Computed values

When the insertion reaction TaBr₅ + SiH₂ → Ta(SiH₂Br)Br₄ in the gas phase is calculated with ωB97X-D3(BJ), the first reactant's reacting Ta–Br bond length is 2.46 Å, the Mayer bond order (MBO) of the reactive Ta–Br bond in the first reactant is 1.15 and the Hirshfeld charge of Ta in the first reactant is 0.48 e.

We ran transition-state theory on ωB97M-V//r2SCAN+rVV10 with a CCSD(T) cluster correction on the reaction O-Ru(EtCp)* + H2O → O-Ru(OH)* + EtCpH (co-reactant's ligand exchange; following O-H* + Ru(EtCp)(dmpd) → O-Ru(EtCp)* + Hdmpd; the grafted Ru is bonded to one O and one OH of the surface; dmpd = 2,4-dimethylpentadienyl) on α-cristobalite SiO₂(101) terminated by 4.9 non-geminal single silanol groups per nm² (1.63 nm² supercell) (remark: r2SCAN+rVV10 missed its lab check on barriers; a lower path may exist; a spin crossing wasn't calculated; the products lie above the transition state) and found that its log10 r (r in s⁻¹ per free site), from the gas phase at 1 Torr and 100 °C is -6.1, its log10 r (r in s⁻¹ per free site), from the gas phase at 1 Torr and 200 °C is -4.6, its log10 r (r in s⁻¹ per free site), from the gas phase at 1 Torr and 300 °C is -3.7, its log10 r (r in s⁻¹ per free site), from the gas phase at 1 Torr and 400 °C is -3.0, its log10(k/s⁻¹) from the adsorbed state at 100 °C is -5.2 and its log10(k/s⁻¹) from the adsorbed state at 200 °C is -1.6.

When V_O in amorphous In-Ga-Zn-O (In:Ga:Zn = 1:1:4 at. ratio) (156-atom supercell, sample 6) is calculated with HSE06 (relaxed in HSE06) (remark: a learned potential made the glass; not checked against measurements; corrected for the glass's own relaxation), the macroscopic migration barrier, highest saddle on the easiest long-range path minus deepest-site energy, q = +2 is 1.77 eV.

When an O atom (bonded to 1 In and 2 Ga at 1.85 to 2.09 Å) (the lower in coupling of 2 such) in amorphous In-Ga oxide (In:Ga = 1:1) (defect-free, quenched sample 4) is calculated with r2SCAN (remark: such values missed their lab check; a learned potential made the glass), the ¹⁷O quadrupole coupling C_Q (eQV_zz/h) is 4.89 MHz and the EFG asymmetry parameter η is 0.49.

We ran ωB97M-V/SMD//B3LYP-D4 on the aqueous cleavage of the Si-Cl bond of SiH2(SiH3)-Cl (a cluster model of silicon after a halogen's etch) by water (helped by HF) (3 further explicit waters, etchant at 1 mol/L, associative path) (remark: this method missed its lab check; no saddle was found, so a constrained structure stands in for it) and found that its Gibbs free energy of the first transition state (Si-O bond formation) relative to the separated reactants at 25 °C is 33.5 kJ mol⁻¹.

We ran HSE06 on Ta on Zr's site beside an adatom of H in free-standing monolayer 1T-ZrS2 (remark: not checked against measurements) and found that its formation energy when neutral (from bcc Ta, H2 gas and hcp Zr) is 2.82 eV.

We ran r2SCAN+rVV10 on polar orthorhombic ZrO₂ (space group 29) with cation-site Ba at 3.12% and compensating O vacancies on 1.56% of the O sublattice (biaxially strained (-2%) (001) film, one Zr₃₁BaO₆₃ special quasi-random supercell, monodomain state, direction 1 the long axis and direction 3 the polar axis, with P measured from fluorite) (remark: not checked against measurements) and found that its C44 is 89 GPa, its C55 is 94 GPa and its C66 is 131 GPa.

When a Si dangling bond (backed by three C) with added H near the interface of SiO2 on the polar faces of 4H-SiC (model 2) (0.8 Å into the 4H-SiC from interface 1, the Si face, (0001), of 4H-SiC against SiO2) is calculated with HSE06 (remark: one site in one model), the net magnetic moment (spin only) in charge state 0 is 0.00 μ_B.

When gaseous Si(iPr)Cl2 (name: dichloro(isopropyl)silicon) is calculated with ωB97M-V without VV10//ωB97X-D3(BJ) (remark: not checked against measurements), the α_iso (static, electronic) is 14.1 Å3.

When the formation of SiH₃(NH₂) and SiCl(OH)₃ from HCl and Si(OH)₃(NHSiH₃) in aqueous solution (undissociated species, c = 1 mol/L, pure H2O as implicit solvent only) is calculated with ωB97M-V/SMD//B3LYP-D4 (remark: checked against only a few measurements), the Gibbs free energy of reaction at 25 °C is -27.7 kJ mol⁻¹ and the reaction energy (electronic, no ZPE or thermal corrections) is -24.5 kJ mol⁻¹.

We ran r2SCAN on interstitial hydrogen in amorphous indium gallium zinc oxide (In:Ga:Zn = 10:1:1) (charge -1, H coordinated to In at 1.76 Å, nearest-neighbour O of H at 2.79 Å) (remark: a learned potential made the glass; this method's wavenumbers just missed their lab check) and found that its highest-frequency H vibrational mode (harmonic) is 1605 cm⁻¹ and its Bader charge of H is -0.39 e.

We ran TASK on ScCu₂Si₂ (I4/mmm) (remark: not checked against measurements) and found that its ballistic-limit conductance per cross-sectional area, current crossing the (001) plane is 0.391 ×10¹⁵ S/m², its ballistic-limit conductance per cross-sectional area, current crossing the (100) plane is 0.413 ×10¹⁵ S/m², its ballistic-limit conductance per cross-sectional area, current crossing the (110) plane is 0.398 ×10¹⁵ S/m², its ballistic-limit conductance per cross-sectional area, current crossing the (101) plane is 0.415 ×10¹⁵ S/m², its ballistic-limit conductance per cross-sectional area, current crossing the (111) plane is 0.397 ×10¹⁵ S/m² and its ⟨G/A⟩ in the ballistic limit, averaged over all plane normals is 0.408 ×10¹⁵ S/m².